| Crystal | Space group | System | Functional | Remark | Result |
|---|---|---|---|---|---|
| Sc7Ge2Te2 | Imm2, #44 | V_{Te}^{×} center (7-fold site), cell size N_atoms = 33 | r2SCAN+SOC | - | DOS within ~0.4 eV of EF 0.920 states/eV per atom |
| 6R-tantalum(IV) selenide | R3m, #160 | Sr_{Ta} center (site 1 of 2), 1 in every 8 substituted | r2SCAN+D3(BJ) | - | DOS within ~0.4 eV of EF 0.438 states/eV per atom |
| Ta2WMo | Fm-3m | Mn substituting for Mo, 1 in 8 | r2SCAN | - | DOS within ~0.4 eV of EF 0.712 states/eV per atom |
| Nb8CN3 | P-3m1, #164 | V_{C}^{×} center, cell size N_atoms = 48 | HSE12s | - | DOS within ~0.4 eV of EF 0.412 states/eV per atom |
| Ti2TaSn | P42/mmc, #131 | - | r2SCAN+SOC | - | DOS within ~0.4 eV of EF 1.314 states/eV per atom |
| yttrium tetraboride | P4/mbm, #127 | Ag_{Y} center, 1 in every 8 substituted | HSE06 | - | DOS within ~0.4 eV of EF 0.111 states/eV per atom |
| Zr5TaSb2 | C2/c, #15 | P_{Sb} center, 1 in every 8 substituted | BEEF-vdW | - | DOS within ~0.4 eV of EF 0.854 states/eV per atom |
| Zr4FeNiAs2 | Pm, #6 | - | r2SCAN | - | DOS within ~0.4 eV of EF 0.721 states/eV per atom |
| Ti2Rh6B | Fm-3m, #225 | O_{i}^{×} center, cell size N_atoms = 36 | PBEsol | - | DOS within ~0.4 eV of EF 0.568 states/eV per atom |
| V3Co | Pm-3n | Ge substituting for V, 1 in 24 | r2SCAN | - | DOS within ~0.4 eV of EF 0.908 states/eV per atom |
| ordered NiGe0.25Si0.75 | Pmn21, #31 | - | HSE06 | - | DOS within ~0.4 eV of EF 0.209 states/eV per atom |
| Co5Ag2Cu | P3m1 | Cd substituting for Ag (next to 6 Ag and 6 Co), 25% Cd | HSE06 | doubtful: the cell isn't fully relaxed | DOS within ~0.4 eV of EF 0.250 states/eV per atom; spin polarization around the Fermi energy -9.99 %; total spin magnetic moment of the cell 20.61 μ_B; maximum local spin moment 2.265 μ_B |
| Ti2GaN | P63/mmc | In substituting for Ti, 2.78% In | r2SCAN+D3(BJ)-ATM | - | DOS within ~0.4 eV of EF 0.410 states/eV per atom |
| Ca2Rh4InGa3 | P-4m2 | neutral Ga vacancy (5-fold site), 30-atom cell | N12 | - | DOS within ~0.4 eV of EF 0.502 states/eV per atom |
| Ta2MoN3 | Pmc21 | neutral N vacancy (next to 4 Mo and 1 Ta), 24-atom cell | HISS | - | DOS within ~0.4 eV of EF 0.181 states/eV per atom |
| Ru2Al3 | I4/mmm, #139 | Cr_{Ru} center, 1 in every 10 substituted | LDA | - | DOS within ~0.4 eV of EF 0.327 states/eV per atom; spin polarization around the Fermi energy -2.71 %; total spin magnetic moment of the cell 3 μ_B; maximum local spin moment 2.551 μ_B |
| HfTaSnS6 | P3m1, #156 | I_{S} center (site 3 of 6), 1 in every 24 substituted | HISS | - | DOS within ~0.4 eV of EF 0.265 states/eV per atom |
| MoP2 | Cmc21 | Zr substituting for Mo, 1 in 12 | PBEsol | - | DOS within ~0.4 eV of EF 0.219 states/eV per atom |
| LaPt4Ag | F-43m, #216 | Zn_{Ag} center, 1 in every 8 substituted | PBEsol | - | DOS within ~0.4 eV of EF 0.547 states/eV per atom |
| V2Pd | Fd-3m | neutral N interstitial, 24-atom cell | vdW-DF3-opt1 | - | DOS within ~0.4 eV of EF 0.934 states/eV per atom |
| Pt5NiAs | Pmmm, #47 | P_{As} center, 1 in every 4 substituted | optPBE-vdW | - | DOS within ~0.4 eV of EF 1.090 states/eV per atom; total spin magnetic moment of the cell 0.000 μ_B; maximum local spin moment 0.652 μ_B |
| Ti3Te | P1, #1 | - | OFR2 | - | DOS within ~0.4 eV of EF 0.878 states/eV per atom |
| Nb4InC2Se | P-6m2, #187 | - | mBEEF | - | DOS within ~0.4 eV of EF 0.422 states/eV per atom |
| Zr5Ga3 | P63/mcm, #193 | Ti_{Zr} center (8-fold site), 1 in every 20 substituted | r2SCAN | - | DOS within ~0.4 eV of EF 0.880 states/eV per atom |